Crystal & Symmetry & Case & Method & Remark & Result \\
\hline
rhombohedral Nb$_3$C$_2$ & R$\bar{3}$c, No. 167 & neutral H$_{\mathrm{i}}$ defect, 40-atom simulation cell & HSE06 hybrid DFT & - & density of states within about 0.4 eV of the Fermi energy 0.362 states/eV per atom \\
tetragonal InBi (indium monobismuthide) & P4/nmm, No. 129 & Zr$_{\mathrm{In}}$ defect, 1 of 16 replaced & DFT (PBEsol) & - & density of states within about 0.4 eV of the Fermi energy 0.464 states/eV per atom \\
Ca3YNi8 & Cm & neutral Y-on-Ca antisite (next to 3 Ca, 12 Ni and 1 Y), 36-atom cell & DFT-LDA & - & density of states within about 0.4 eV of the Fermi energy 0.844 states/eV per atom \\
Ga7AlN6As2 & P3m1 & - & r2SCAN meta-GGA & - & density of states within about 0.4 eV of the Fermi energy 0.089 states/eV per atom \\
monoclinic Ni$_3$Sn$_2$ & C2/m, No. 12 & Al$_{\mathrm{Sn}}$ defect (6-fold site), 1 of 12 replaced & r2SCAN meta-GGA & - & density of states within about 0.4 eV of the Fermi energy 0.525 states/eV per atom \\
tetragonal HfTiCu$_2$Ge$_4$ & P4mm, No. 99 & W$_{\mathrm{Ti}}$ defect, 1 of 4 replaced & MVS & - & density of states within about 0.4 eV of the Fermi energy 0.282 states/eV per atom \\
tetragonal ScNi$_2$Au & P4/mmm, No. 123 & - & HISS & doubtful & density of states within about 0.4 eV of the Fermi energy 0.217 states/eV per atom \\
Ba2TiRuO6 & Cmmm & K substituting for Ba, 1 in 6 & DFT (PBEsol) & doubtful & density of states within about 0.4 eV of the Fermi energy 0.335 states/eV per atom; spin polarization near E$_F$ -3.42 %; total spin moment m$_s$ of the cell 0.990 Bohr magnetons; highest spin magnetic moment among all atomic sites 0.805 Bohr magnetons \\
tetragonal RuPt$_2$NiAl$_4$ & I4/mmm, No. 139 & neutral Ni$_{\mathrm{Ru}}$ defect, 32-atom simulation cell & r2SCAN meta-GGA & - & density of states within about 0.4 eV of the Fermi energy 0.365 states/eV per atom \\
monoclinic Mn$_6$N & C2/m, No. 12 & neutral V$_{\mathrm{Mn}}$ defect, 28-atom simulation cell & r²SCAN+rVV10 & doubtful & density of states within about 0.4 eV of the Fermi energy 0.763 states/eV per atom; spin polarization near E$_F$ 5.38 %; total spin moment m$_s$ of the cell 10.99 Bohr magnetons; highest spin magnetic moment among all atomic sites 2.739 Bohr magnetons \\
PtCoO$_2$ delafossite & - & Ca$_{\mathrm{Pt}}$ defect, 7.69% Ca substitution & HSE06 hybrid DFT & - & density of states within about 0.4 eV of the Fermi energy 0.054 states/eV per atom \\
Rb2TaF2Br4 & C2/m & - & r2SCAN meta-GGA & - & density of states within about 0.4 eV of the Fermi energy 0.293 states/eV per atom \\